Computed values

3C-SiC [F-43m], I on C's site, charge +1, no free-carrier scattering, 1e20 defects/cm³ by PBEsol (partly with r2SCAN force constants) + T-matrix and Boltzmann transport (remark: the same calculation in r2SCAN missed its lab check on dopants that give free carriers; the defect's scattering is probably a little low; may not be converged in the phonon mesh; from a small supercell, whose images affect the defect strongly) => phonon thermal conductivity kph at 300 K for a Casimir length of 20 nm 28.6 W/m-K, phonon thermal conductivity kph at 300 K for a Casimir length of 100 nm 60.5 W/m-K, phonon thermal conductivity kph at 300 K for a Casimir length of 1000 nm 92.2 W/m-K
corundum-type gallium oxide, copper at an interstitial site (Cuᵢ), charge +1, no free-carrier scattering, averaged over directions by HSE06 (partly with r2SCAN force constants) + T-matrix and Boltzmann transport (remark: the same calculation in r2SCAN missed its lab check on dopants that give free carriers; the defect's scattering is probably a little low; rough, as an atom is too loosely held to be harmonic) => lattice thermal conductivity at 300 K for a defect concentration of 1 × 10¹⁷ cm⁻³ 14.7 W/m-K, 300 K lattice thermal conductivity at a defect density of 1E18 cm-3 14.6 W/m-K, phononic thermal conductivity at 300 K with 1 × 10¹⁹ defects per cubic centimetre 14.3 W/m-K, phononic thermal conductivity at 300 K with 1 × 10²⁰ defects per cubic centimeter 12.1 W/m-K, κph (T = 300 K, n_def = 1 × 10²¹ cm⁻³) 7.03 W/m-K
indium gallium zinc oxide [R3m], antimony substituting for zinc (SbZn), ordered model, charge +2, 1 unpaired electron, no free-carrier scattering, 1e20 defects/cm³, averaged over directions by HSE06 (partly with r2SCAN force constants) + T-matrix and Boltzmann transport (remark: the same calculation in r2SCAN missed its lab check on dopants that give free carriers; leaves out scattering by the defect's spin or reorientation; the real, disordered material conducts heat much less well) => lattice thermal conductivity κL at 300 K in the mass-only approximation for defect scattering 21.9 W/m-K